DFT results

CuAgZnSiSTe3 (P1) (under biaxial strain of +0.8% in the (001) plane) was studied in r²SCAN, where its total energy per atom referenced to zero strain equals 0.624 meV per atom and its average of the two in-plane principal stresses (tension taken as positive) equals 0.486 GPa.

Within r²SCAN, InAl2NAs2 (P3m1) (under biaxial strain of -3% in the (0001) plane) is found to have a total energy per atom referenced to zero strain of 22.66 meV per atom and an average of the two in-plane principal stresses (tension taken as positive) of -6.212 GPa.

In5P2As2Sb (Cm) (+1.6% uniaxial deformation along [100]) was studied in GFN1-xTB (tight binding), where its total energy per atom referenced to zero strain equals 1.201 meV per atom and its applied uniaxial stress (σ > 0 for tension) equals 0.870 GPa.

Within r²SCAN, SiS2 (Pna21) (+1.5% biaxial strain in the (001) plane) is found to have a total energy per atom referenced to zero strain of 2.187 meV per atom and an average of the two in-plane principal stresses (tension taken as positive) of 1.014 GPa.